crystal, case, method, remark, ΔH_subl at T = 298 K [kJ/mol]
solid Mg(C2H12B2N)2(thf) (C2H12B2N has SMILES [BH3-][N+]([BH3-])(C)C), "molecular crystal, space group Cc, 2 formula units per primitive cell", r2SCAN+rVV10//rev-vdW-DF2, the same calculation in rev-vdW-DF2 missed its lab check on differences between like compounds, 114.0